Q: What does PBE0-D3(BJ)//ωB97X-D3(BJ) give for the product complex of the gas-phase reaction Hf(MeCp)2(CH3)2 + SiH(NH2)3 → HfH(MeCp)2(CH3) + Si(CH3)(NH2)3 (singlet; second reactant: a molecular model of a hydride on nitride; surface modeled: silicon nitride) (remark: not checked against measurements)?
A: The enthalpy at 298 K relative to the separated reactants is -59.0 kJ/mol.

Task: estimate the r2SCAN+rVV10//rev-vdW-DF2 result for the reaction Ni(CH2CHCH2)* + H* → Ni* + CH3CHCH2* on Ni(111) (remark: the same calculation in rev-vdW-DF2 missed its lab check; the saddle is only one stage's, and another may be higher; DFT didn't follow the whole path).
Answer: activation barrier from the separately adsorbed reactants 0.74 eV

Q: What does HSE06-D3//r2SCAN+rVV10 give for N2 adsorbed on GaN(0001), with OH on three in four of the top Ga atoms and H2O on the rest (coverage 0.95 per nm², intact) (remark: not checked against measurements; the slab has an unscreened polarization field; the surface is metastable, as it has a lower form)?
A: The adsorption energy (negative if bound) is -0.13 eV.

Q: What does HSE06 on r2SCAN geometries give for an O atom (bonded to 1 In and 3 Ga; 2.51 Å from the defect) at an O vacancy holding two H (charge 0; as two H on metals; the missing O was bonded to 2 In and 2 Ga; nearest metals Ga at 2.2 Å, Ga at 2.2 Å, In at 2.3 Å, In at 2.8 Å and In at 3.4 Å) in non-crystalline In-Ga oxide of metal composition In:Ga = 1:1 (remark: such values missed their lab check; a learned potential made the glass)?
A: The quadrupole coupling C_Q of ¹⁷O is 2.40 MHz.

Q: What does r2SCAN give for perfect face-centred cubic Au (minimal cell that admits no slip, under tension along the (111) plane normal at 0 K, no transverse strain or shear, positive stress means tension)?
A: The normal stress (at 0% strain) is 0.1 GPa, the normal stress (at 3% strain) is 4.3 GPa, the normal stress (at 6% strain) is 8.0 GPa, the normal stress (at 9% strain) is 10.6 GPa, the normal stress (at 12% strain) is 12.2 GPa and the normal stress (at 15% strain) is 12.9 GPa.

Q: What does r2SCAN+rVV10 on rescaled rev-vdW-DF2 geometries give for Sb in place of one Ni atom 4.3 Å below the Al-terminated NiAl(100) surface (remark: the same calculation in rev-vdW-DF2 missed its lab check on pure metals; the clean slab may be magnetic)?
A: The substitution energy (Sb taken from gaseous SbH3 minus 3/2 H2, Ni returned to ferromagnetic solid Ni) is 2.96 eV.

Q: What does r2SCAN with HSE06 band edges give for Sn on the S site (Sn_S) in ordered ZnSe0.25S0.75 (P-43m, No. 215) (atomically ordered alloy, each species in equilibrium with its pure elemental phase) (remark: not checked against measurements)?
A: The formation energy with Fermi level in mid gap is 4.53 eV and the most stable charge with Fermi level in mid gap is 0.00 e.

Task: estimate the BEEF-vdW on rescaled rev-vdW-DF2 geometries result for H penetration into stepped Rh(211) (θ_H = 1.4 atoms/nm², lowest surface minimum → lowest subsurface minimum ≤ 2.15 Å deep) (remark: the same calculation in rev-vdW-DF2 missed its lab check).
Answer: overall barrier (without zero-point energy) 0.81 eV